{"formula": "NaTlFe2S4", "sg": "Cm, #8", "xc": "MS0", "remark": "not the ground state; doubtful: the cell and its end members may not have kept one structure", "ΔH_mix relative to TlFeS2 (C2/m) and NaFeS2 (C2/m) [meV per atom]": 38.23}